DFT results

| formula | case | functional | remark | result |
|---|---|---|---|---|
| gaseous S(NMe2) | - | PBE0-D3(BJ) | - | r(S-N) between the central atom and the ligand 1.632 angstrom; intrinsic atomic orbital charge on the central S -0.05 e; q(S) of the central atom from Bader analysis 0.31 e |
| bare Co(0001) surface | band of the C-C stretch of CH3 bonded to C (mixed with the rock of CH3 bonded to C; skeletal bend at S bonded to C and three Co; one mode per cell) at the reacting site after the step EtSH → SEt* + H* (EtSH dissociates at a bond to H), supercell cross-section 0.8 nm² | rev-vdW-DF2 | the product may have lower forms | mean internuclear distance r of the bonds taking part in the stretch 1.516 angstrom |
| gaseous SiHClBrI⁺ | doublet, cation of: bromochloroiodosilane | ωB97X-D3(BJ) | - | zero point energy (ZPE) 0.347 eV; smallest harmonic wavenumber 104 cm^-1; highest harmonic vibrational frequency 2367 cm^-1 |
| the intermediate in the aqueous cleavage of the Si-H bond of Si(SiH3)(OH)2-H (a cluster model of silicon) by water | 3 further explicit waters, in pure water, associative path; at this point: adduct | ωB97M-V/SMD//B3LYP-D4 | - | Wiberg index of the scissile Si–H bond to the leaving group 0.73; IAO charge on the central Si atom 1.27 e; IAO-derived partial atomic charge on the H being displaced -0.32 e |